| Formula | Space group | Method | Shear modulus [GPa] | Young's modulus [GPa] |
|---|---|---|---|---|
| Chevrel-phase MgMo3Se4 | No. 2 | r²SCAN+rVV10 | 38 | 98 |
| Pb3ZrTi2O12 | No. 13 | r²SCAN+rVV10 | 62 | 163 |
| LiSc3Zn4 | No. 229 | r²SCAN | 48 | 117 |
| CdBe2S3 | No. 36 | r²SCAN+rVV10 | 43 | 110 |
| FeCo | No. 227 | r²SCAN | 110 | 279 |
| LiMgZnBeScSe5 | No. 1 | r²SCAN | 30 | 75 |
| Fe2In2O7 | No. 227 | r²SCAN | 105 | 273 |
| WSi2P4 | P63/mmc | r²SCAN | 29 | 71 |
| CuGa3P2Se2 | No. 115 | r²SCAN | 42 | 108 |
| Sc4Ir3Cd2 | No. 139 | r²SCAN | 56 | 143 |
| Hg3Zn3Se4S2 | No. 5 | r²SCAN+rVV10 | 21 | 55 |
| CaInPTe | No. 186 | r²SCAN+rVV10 | 20 | 53 |